First-principles data

Compound, Space group, Case, Method, Result
4H-CSi, -, "nearest-neighbor O_C–Si_C pair, 4H polytype, charge 0, C1 symmetry, atom: the defect's O, with 2 Si as neighbours", DFT-r2SCAN, highest single-atom vibrational wavenumber with all other atoms frozen 824 cm-1; Einstein wavenumber along the intermediate principal axis (all other atoms fixed) 421 cm-1; Einstein wavenumber along the softest principal axis (all other atoms fixed) 330 cm-1
α-quartz SiO2, P3221, "Mg on Si's site, charge -2, C2 symmetry, atom: the defect's Mg, with 4 O as neighbours", HSE06 at r2SCAN's lattice, highest single-atom vibrational wavenumber with all other atoms frozen 465 cm-1